thermal ALD of Ir on Ir(111) from Ir(CH2CHCH2)(CO)3, then NH3, doses: 10 Pa for 2 s then 100 Pa for 10 s, with 5 s purges
functional: a mean-field microkinetic model on optB88-vdW//rev-vdW-DF2 (worse than guessing on published processes)
remark: this model missed its lab check; the model has no sink for the precursor's carbon, so any that stays limits growth; unlimited, CVD-like growth from an endless supply of gas, with solid C favoured
net Ir deposition per ALD cycle at 100 °C: 2.9 atoms/nm²
net Ir deposition per ALD cycle at 200 °C: 0.17 atoms/nm²
net Ir deposition per ALD cycle at 300 °C: 16 atoms/nm²
net Ir deposition per ALD cycle at 400 °C: 1400 atoms/nm²